Simulation summary

In2Si2S5O in Cm, monoclinic / r2SCAN+D3(BJ)-ATM / electron effective mass: 0.52 electron masses
Ba3PbO5 in P-43m, cubic / LDA / electron effective mass: 0.39 electron masses
CaSiCl6 in Fm-3m / HSEsol+SOC / electron effective mass: 0.44 electron masses
PbCl2-type CdF2, +3% (010) biaxial strain / BLYP / electron effective mass: 0.35 electron masses; vs lab value: unstrained CdF2 (Fm-3m): electron mass 0.4 m_e
Ba3ZnP2O in P4/mmm, at 3 GPa / PBEsol (remark: doubtful: the gap is so narrow that the bands may be inverted) / electron effective mass: 0.38 electron masses
La2Bi4O8BrCl in I4/mmm, tetragonal / MS0 / electron effective mass: 0.28 electron masses
C4F6 in R-3m, rhombohedral / r2SCAN+D3(BJ) (remark: doubtful) / electron effective mass: 8.44 electron masses
As2SSe2 in C2/m, at 2 GPa / r2SCAN+D3(BJ) / electron effective mass: 0.15 electron masses
MgWO4 in I41/a / HSE06 / electron effective mass: 1.21 electron masses
C3H12AlN in R3m, rhombohedral / r2SCAN+rVV10 (remark: doubtful) / electron effective mass: 1.68 electron masses
Pb3SeOI2 in Cm, monoclinic / PBEsol (remark: doubtful) / electron effective mass: 0.25 electron masses
tetragonal scheelite LuNbO4 / HSE06 (remark: doubtful) / electron effective mass: 2.15 electron masses